Calculated properties

Q: What does LDA on r2SCAN+rVV10 geometries give for substitutional B on the Zn site at the 180° domain wall lying in the (21-30) plane of wurtzite ZnO (an IDB* with a kink every 2½ cells, whose step moves those kinks, charge +1, one defect per 89 Å² of wall) (remark: not checked against measurements; uncorrected for its images' field, which can attract the wall)?
A: The binding energy to the wall (positive if they attract) is 0.200 eV and the size of its energy difference between the two domains is 0.000 eV.